Computed values

Ir(111) with adsorbed SiCl2(CH3)2; r2SCAN+rVV10//rev-vdW-DF2 (remark: the same calculation in rev-vdW-DF2 missed its lab check on binding energies); harmonic free energy of adsorption at 10 Pa (200 °C): 0.45 eV; harmonic free energy of adsorption at 10 Pa (300 °C): 0.69 eV; harmonic free energy of adsorption at 10 Pa (400 °C): 0.93 eV
Al(CH3CH(CH2)CH3)2Cl adsorbed on the Al/Ir-terminated IrAl(110) surface; rev-vdW-DF2 (remark: this method missed its lab check on binding energies; an adsorbate has partly split); harmonic free energy of adsorption at 10 Pa (200 °C): -0.85 eV; harmonic free energy of adsorption at 10 Pa (300 °C): -0.54 eV; harmonic free energy of adsorption at 10 Pa (400 °C): -0.23 eV
CH2CCH2 adsorbate on the silicon-terminated (112) face of tetragonal-phase WSi2; optB88-vdW//rev-vdW-DF2 (remark: the same calculation in rev-vdW-DF2 missed its lab check on binding energies); harmonic free energy of adsorption at 10 Pa (200 °C): -0.60 eV; harmonic free energy of adsorption at 10 Pa (300 °C): -0.32 eV; harmonic free energy of adsorption at 10 Pa (400 °C): -0.04 eV
CH3CH2CH3 adsorbed on Ni-terminated δ-Ni2Si(100) (axes b < a < c); optB88-vdW//rev-vdW-DF2 (remark: the same calculation in rev-vdW-DF2 missed its lab check on binding energies); harmonic free energy of adsorption at 10 Pa (200 °C): 0.56 eV; harmonic free energy of adsorption at 10 Pa (300 °C): 0.79 eV; harmonic free energy of adsorption at 10 Pa (400 °C): 1.02 eV
CH3C(CH2)CH3(ads) on nitrogen-terminated ε-TaN(10-11); optB88-vdW//rev-vdW-DF2 (remark: the same calculation in rev-vdW-DF2 missed its lab check on binding energies); harmonic free energy of adsorption at 10 Pa (200 °C): -0.54 eV; harmonic free energy of adsorption at 10 Pa (300 °C): -0.26 eV; harmonic free energy of adsorption at 10 Pa (400 °C): 0.02 eV
CH3NH2 adsorbed on C54-TiSi2(111) with Si termination; rev-vdW-DF2 (remark: this method missed its lab check on binding energies); harmonic free energy of adsorption at 10 Pa (200 °C): 0.43 eV; harmonic free energy of adsorption at 10 Pa (300 °C): 0.68 eV; harmonic free energy of adsorption at 10 Pa (400 °C): 0.93 eV
Ru(0001) with adsorbed RuO2; r2SCAN+rVV10//rev-vdW-DF2 (remark: the same calculation in rev-vdW-DF2 missed its lab check on binding energies); harmonic free energy of adsorption at 10 Pa (200 °C): -4.11 eV; harmonic free energy of adsorption at 10 Pa (300 °C): -3.83 eV; harmonic free energy of adsorption at 10 Pa (400 °C): -3.55 eV
Al(CH3)Cl2 adsorbed on Rh(211); r2SCAN+rVV10//rev-vdW-DF2 (remark: the same calculation in rev-vdW-DF2 missed its lab check on binding energies; some starts fell apart, so it may be short-lived; the slab's lower magnetic state isn't used); harmonic free energy of adsorption at 10 Pa (200 °C): -1.95 eV; harmonic free energy of adsorption at 10 Pa (300 °C): -1.68 eV; harmonic free energy of adsorption at 10 Pa (400 °C): -1.41 eV
Al(CH3CH(CH2)CH3)2Cp adsorbed on Al-terminated RuAl(100); optB88-vdW//rev-vdW-DF2 (remark: the same calculation in rev-vdW-DF2 missed its lab check on binding energies); harmonic free energy of adsorption at 10 Pa (200 °C): -0.38 eV; harmonic free energy of adsorption at 10 Pa (300 °C): -0.04 eV; harmonic free energy of adsorption at 10 Pa (400 °C): 0.29 eV
Al(N(CH3)2)F2 adsorbed on Al/Co-terminated CoAl(110); rev-vdW-DF2 (remark: this method missed its lab check on binding energies); harmonic free energy of adsorption at 10 Pa (200 °C): -0.81 eV; harmonic free energy of adsorption at 10 Pa (300 °C): -0.52 eV; harmonic free energy of adsorption at 10 Pa (400 °C): -0.24 eV
Cu(111) with adsorbed CH3Cl; optB88-vdW//rev-vdW-DF2 (remark: the same calculation in rev-vdW-DF2 missed its lab check on binding energies); harmonic free energy of adsorption at 10 Pa (200 °C): 0.66 eV; harmonic free energy of adsorption at 10 Pa (300 °C): 0.86 eV; harmonic free energy of adsorption at 10 Pa (400 °C): 1.06 eV
Co/Si-terminated CoSi(100) with adsorbed CH3CH(CH3)NCCHNC(CH3)CH3; rev-vdW-DF2 (remark: this method missed its lab check on binding energies); harmonic free energy of adsorption at 10 Pa (200 °C): -1.90 eV; harmonic free energy of adsorption at 10 Pa (300 °C): -1.55 eV; harmonic free energy of adsorption at 10 Pa (400 °C): -1.19 eV
c-C(CHCH2)CHCHCHCHCH/Mo(110); optB88-vdW//rev-vdW-DF2 (remark: the same calculation in rev-vdW-DF2 missed its lab check on binding energies); harmonic free energy of adsorption at 10 Pa (200 °C): -2.31 eV; harmonic free energy of adsorption at 10 Pa (300 °C): -1.99 eV; harmonic free energy of adsorption at 10 Pa (400 °C): -1.68 eV
C2H6 surface species on a NbSi2(10-12) slab with silicon termination; r2SCAN+rVV10//rev-vdW-DF2 (remark: the same calculation in rev-vdW-DF2 missed its lab check on binding energies); harmonic free energy of adsorption at 10 Pa (200 °C): 0.72 eV; harmonic free energy of adsorption at 10 Pa (300 °C): 0.91 eV; harmonic free energy of adsorption at 10 Pa (400 °C): 1.09 eV
SiHF3 adsorbed on Ru/Si-terminated CsCl-type RuSi(110); r2SCAN+rVV10//rev-vdW-DF2 (remark: the same calculation in rev-vdW-DF2 missed its lab check on binding energies; a pose with a barely broken bond is lower; some starts fell apart, so it may be short-lived); harmonic free energy of adsorption at 10 Pa (200 °C): 0.83 eV; harmonic free energy of adsorption at 10 Pa (300 °C): 1.05 eV; harmonic free energy of adsorption at 10 Pa (400 °C): 1.26 eV
TaBr4 surface species on a TaSi2(10-12) slab with silicon termination; rev-vdW-DF2 (remark: this method missed its lab check on binding energies); harmonic free energy of adsorption at 10 Pa (200 °C): -1.64 eV; harmonic free energy of adsorption at 10 Pa (300 °C): -1.35 eV; harmonic free energy of adsorption at 10 Pa (400 °C): -1.06 eV